Computed values

Formula; Symmetry; Theory; Calculated E_gap [eV]; measured
YSc7; No. 71; DFT (r2SCAN); 0.0; -
C12H12BN8Tl; No. 2; hybrid DFT (HSE06); 5.2; -
Ag2Au6In; No. 12; DFT (r2SCAN); 0.0; -
Co3PtTe8; C2/m; r2SCAN+rVV10; 0.0; -
CuAg4Au5; No. 123; DFT (r2SCAN); 0.0; -
Sr3RhCu3; No. 12; DFT (r2SCAN); 0.0; -
Sc2MgIr3; No. 65; DFT (r2SCAN); 0.0; -
C15H9BrMnN3O3; No. 2; hybrid DFT (HSE06); 3.0; -
C10H18CaCl2N2O4; No. 14; hybrid DFT (HSE06); 6.7; -
InSb3S6; P21/m; hybrid DFT (HSE06); 1.8; -
lead thiosilicate; No. 14; hybrid DFT (HSE06); 3.0; -
Sc6In2O; No. 225; DFT (r2SCAN); 0.0; -
Sr2Ni2ZrS5; No. 12; hybrid DFT (HSE06); 0.1; -
AcNiReO6; No. 149; hybrid DFT (HSE06); 2.4; -
Ni2HfSn; No. 194; DFT (r2SCAN); 0.0; Ni2HfSn (Heusler, Fm-3m): band gap 0 eV (a metal, no gap)
Ba5Ru2O9Br2; P63/mmc; DFT (r2SCAN); 1.5; -